compound, symmetry, system, method, remark, result
monoclinic TaMoSe4, Cm, "2D sheet, 1 layer", BEEF-vdW, doubtful: it includes the strain energy of another functional's geometry, formation energy per atom -0.65 eV atom⁻¹
monoclinic WMo3Se6Te2, Cm, "substitutional As impurity at the Se site (As_Se) (site 1 of 3), 1 in 12", HSE06, doubtful: it includes the strain energy of another functional's geometry, substitutional energy 1.55 eV
V5BGe3, P63/mcm, "C substituting for B, 1 in 4", MACE-MPA-0 (machine-learned potential), -, substitutional energy 0.35 eV
monoclinic In5GaSe3S3, Cm, "2D sheet, 2 layers", rVV10, -, cleavage energy 0.33 J/m²
cubic YRuIn3, Pm-3m, "neutral Y-site vacancy (V_Y), 30-atom cell", r2SCAN, -, average displacement of first-nearest-neighbor atoms away from the defect site -0.116 Å; largest host-atom relaxation distance 0.273 Å
orthorhombic NiSiSe, Pca21, "(010) slab, 11.4 Å film", r²SCAN+rVV10, -, electron affinity χ 5.11 eV
Rb2SiH5F, I4mm, -, PBEsol, -, formation energy per atom -0.73 eV atom⁻¹
Mn3Ge, P63/mmc, "In substituting for Ge, 25% In", PBEsol+DMFT, -, max. long-lived d moment (PM state) 1.728 μ_B; maximum equal-time d-shell moment 2.532 μ_B
Ga2Al3N4P, I-4m2, "As substituting for N (next to 4 Al), 1 in 20", SevenNet-l3i5 (machine-learned potential), -, substitutional energy 4.56 eV
tetragonal KNa2CrO4, I-42m, -, r²SCAN+rVV10, doubtful: it includes the strain energy of another functional's geometry, formation energy per atom -2.04 eV atom⁻¹
trigonal CsKCd2Sb2, P-3m1, -, r2SCAN, -, a 4.851 Å; c-axis length 11.08 Å; crystal density 4.708 g/cc; average nearest-neighbor distance ⟨dNN⟩ 3.172 Å; minimum distance between any two atoms 2.802 Å
tetragonal NbRuCu, I4mm, -, r2SCAN, -, a 3.246 Å; c-axis length 8.278 Å; crystal density 9.806 g/cc; average nearest-neighbor distance ⟨dNN⟩ 2.667 Å; minimum distance between any two atoms 2.657 Å